When isolated V atom on substrate-free 1H-WS2 single layer with a through-thickness S divacancy, one S atom missing from each face at the same lateral site is calculated with HSE06+rVV10 on r²SCAN+rVV10 geometries (remark: not checked against measurements), the through-plane migration barrier across the sheet from the landing site is 3.62 eV.